crystal, system, functional, remark, result
bare Cu(100), "ordered monolayer of the carboxylic acid C12H24O2 (R-COOH → RCOO* + ½ H2, R = undecyl)", BEEF-vdW on rev-vdW-DF2 geometries, "not checked against measurements; a small difference, which magnifies errors", "reaction energy ΔE_r per molecule inserted into the monolayer (from 3.94 to 4.51 molecules/nm², negative if downhill) -2.7 eV; reaction energy ΔE_r per molecule inserted into the monolayer (from 4.51 to 5.26 molecules/nm², negative if downhill) 0.0 eV"
NbBr* → Nb* + Br* on Si-terminated NbSi₂(101̄2), -, harmonic transition-state theory on RPBE//rev-vdW-DF2, the surface itself rearranges, "log10 of the reverse rate constant in s⁻¹ at 300 °C, per site at unit coverages 10.8"